Simulation summary

- K4LiO4Tl (space group #23): r2SCAN meta-GGA (remark: the crystal is unstable) energy to give off O2 2.12 eV per molecule
- BaCo4O12Ra3 (space group #25): r2SCAN+U (remark: the crystal is unstable) energy to give off O2 2.51 eV per molecule
- CoNi4O8P (space group #119), species: O2, start: crystal: r2SCAN meta-GGA (remark: the crystal is unstable) energy to give off O2 1.95 eV per molecule
- K4O4Pb (space group #2): r2SCAN meta-GGA energy to give off O2 3.45 eV per molecule, mass that the first step gives off as O2 3.7 %